Calculated properties

Q: What does r²SCAN give for La2O2(CN2) [No. 194]?
A: The total (electronic + ionic) dielectric constant is 13.1.

Q: What does r2SCAN and r2SCAN+rVV10 give for ZnC4N2H4I2 [No. 11]?
A: The total (electronic + ionic) dielectric constant is 4.5.